Calculated properties

At the MACE-MPA-0 (machine-learned potential) level, Sr2MgOsO6 in Fm-3m, #225 (remark: without LO-TO splitting) shows a maximum zone-center phonon frequency (no LO-TO splitting) of 774 cm⁻¹.